We ran r²SCAN on N substituting for O (site 1 of 3) in Sr3V2O5H2 (Immm) (10% N) (remark: not the ground state) and found that its electronic DOS in a window of about ±0.4 eV centered on the Fermi energy is 0.157 states/eV per atom, its spin polarisation of the electronic states near the Fermi level is 99.01 %, its cell spin magnetic moment is 7 μB and its max. atomic spin moment m_s is 1.378 μB.
When P incorporated on the vanadium sublattice (P_V) in rutile vanadium dioxide (1 of 8 replaced) is calculated with vdW-DF, the electronic DOS in a window of about ±0.4 eV centered on the Fermi energy is 0.408 states/eV per atom, the spin polarisation of the electronic states near the Fermi level is 90.95 %, the cell spin magnetic moment is 8 μB and the max. atomic spin moment m_s is 1.172 μB.